Calculated properties

Cu monomer on W(110) with a quarter of the first-layer atoms replaced by Ge; r2SCAN+rVV10 (remark: the added element's arrangement is assumed); distance to the nearest Ge atom (at the easiest hop's saddle) 2.36 Å; height above the clean surface's outermost atom (at the easiest hop's saddle) 1.68 Å; Bader charge (at the easiest hop's saddle) -0.10 e; magnitude of its Hirshfeld spin moment (at the easiest hop's saddle) 0.00 μB